First-principles data

* ZrN (zirconium nitride) (No. 194): DFT (PBEsol) (remark: doubtful) average vF 4.814 10⁵ m/s
* Ru₂CoNiAl₄ (No. 166), neutral Al-on-Co antisite defect (Al_Co), 32 atoms per supercell, pure elements as reference: SCAN (remark: doubtful: it includes the strain energy of another functional's geometry) formation energy E_f 1.33 eV
* ordered Sn₀.₁₂₅Si₀.₈₇₅C (No. 6), neutral vacant C site (Va_C) (site 6 of 8), 32 atoms per supercell, pure elements as reference: PET-OMat-S+D3(BJ) (machine-learned potential) formation energy E_f 3.65 eV
* WZ aluminum arsenide, neutral interstitial As (Asᵢ), 48-atom supercell, As-rich conditions: DFT (PBE) formation energy E_f 2.77 eV
* ordered InP₀.₅Sb₀.₅ (No. 166), (112̄0) surface, 4.0 Å thick: DFT (PBE) surface energy 0.35 J/m²
* fluorite cadmium fluoride: r2SCAN meta-GGA lattice constant a 5.388 angstrom, crystal density 6.385 g/cm³, avg. NN distance rNN 2.333 angstrom, mean F–neighbor distance (4 nearest neighbors) 2.333 angstrom [measured: a = 5.4 Å (fluorite, 298 K), density 6.39 g/cm³]
* ZrCu₅ (No. 216), neutral vacant Zr site (Va_Zr), 24 atoms per supercell: DFT (PBEsol) average outward displacement of the defect's nearest neighbors -0.005 angstrom, largest host-atom relaxation distance 0.041 angstrom
* Al₃BN₄, isolated sheet: rSCAN IP 5.63 eV